Simulation summary

ordered PbS0.5Se0.5 (P2/m), (110)-oriented surface, 11.0 Å thick; r2SCAN; electron affinity χ 3.96 eV
cadmium metastannate (CdSnO3), (0001)-oriented film, thickness t ≈ 15 Å (ordered-cell indices), Mg substitution at the outermost Cd sites; PBE+D3; electron affinity χ 4.25 eV
ordered Si0.5Ge0.5 (Imm2), (010)-oriented surface, H-terminated 5.9 Å slab; PBEsol; electron affinity χ 3.34 eV
diamond (carbon), (110)-oriented surface, H-terminated 20.1 Å slab; HSE06@PBE; electron affinity χ 0.83 eV
zinc-blende gallium(III) nitride (F-43m), (110)-oriented surface, 11.1 Å thick; PBEsol; electron affinity χ 4.26 eV; vs experiment: GaN (wurtzite, P63mc): electron affinity = 4.1 eV (298 K)
ordered Mg0.25Zn0.75O (R-3m), (11-20)-oriented surface, 7.6 Å thick; PBE; electron affinity χ 4.67 eV
lithium gallium sulfide (LiGaS2) (P-3m1), (10-10)-oriented surface, 9.2 Å thick; PW91; electron affinity χ 4.74 eV
silicon dioxide (SiO2), (0001)-oriented film, thickness t ≈ 7 Å; PBEsol; electron affinity χ 4.90 eV
copper indium telluride (CuInTe2) (I-42d), (110)-oriented surface, 4.4 Å thick; LDA; electron affinity χ 4.08 eV
ordered Mg0.8Zn0.2O (C2/m), (100)-oriented surface, 12.9 Å thick; PBEsol; electron affinity χ 4.06 eV
cadmium zinc telluride Cd2ZnTe3 (Imm2), (010)-oriented surface, 13.5 Å thick; PBEsol; electron affinity χ 3.87 eV
zinc(II) oxide (ZnO) (F-43m), (110)-oriented surface, 9.8 Å thick; PBEsol+D3(BJ); electron affinity χ 4.96 eV; vs experiment: ZnO (P63mc): electron affinity = 4.4 eV
InN (F-43m), (110) surface, 8.9 Å film; revTPSS; electron affinity χ 4.71 eV; vs experiment: InN (P63mc): electron affinity = 5.8 eV
Al4TeSeS2, neutral Te-site vacancy in a sheet, simulation box of 32 atoms; r2SCAN (remark: doubtful); electron affinity χ 4.11 eV
yttrium gallium oxide YGaO3 (C2/m), (001)-oriented surface, 6.0 Å thick; PBE; electron affinity χ 4.13 eV
chromium tantalate (CrTaO4) (I41md), (110)-oriented surface, 7.0 Å thick; PBEsol; electron affinity χ 5.27 eV
SnSiO4 (I41/amd), (110) surface, 7.0 Å film; PBEsol; electron affinity χ 6.25 eV
HgMnSeTe (P3m1), (11-20)-oriented surface, 4.4 Å thick; HSE06 (remark: not the ground state; doubtful: this k-mesh is coarse for a metal); electron affinity χ 3.71 eV
Bi3SbTe6 (Cm), 2D sheet, layer count 2; r²SCAN+D4 (remark: doubtful); electron affinity χ 4.41 eV
aluminum nitride (AlN), (11-20)-oriented surface, 7.8 Å thick; PBE0@PBE; electron affinity χ 2.31 eV; vs experiment: AlN (P63mc): electron affinity = 1.9 eV
aluminum arsenide (AlAs), (110)-oriented surface, 6.1 Å thick; PBE; electron affinity χ 5.02 eV; vs experiment: AlAs (F-43m): electron affinity = 3.5 eV (300 K)
O'3-sodium nickelate (C2/m), (100)-oriented surface, 5.0 Å thick; PBEsol; electron affinity χ 6.23 eV
Sb2S3 (C2/m), sheet, 1 layer; HSE06@PBE; electron affinity χ 4.57 eV
ZrSSe (P-3m1), 2D sheet, layer count 4; PBE; electron affinity χ 5.79 eV